Simulation summary

[r2SCAN] scandium silicide (Sc2Si) in P2/c (remark: the magnetic order is undecided): largest local moment = 0.11 μB, spontaneous magnetization = 0.01 T, spin polarization ratio at the Fermi energy (absolute value) = 0.00 %
[r2SCAN+rVV10] K2NaAs in P63/mmc: bulk modulus K = 19 GPa
[r2SCAN] gold ruthenium oxide (AuRuO2) in Imm2: volume = 13.3 A^3/atom
[r2SCANh] strontium iron oxide (SrFe4O7) in P-31c: largest local moment = 3.93 μB, spontaneous magnetization = 0.00 T, energetic preference for ferromagnetism over the lowest-lying alternative ordering = -311 meV per magnetic atom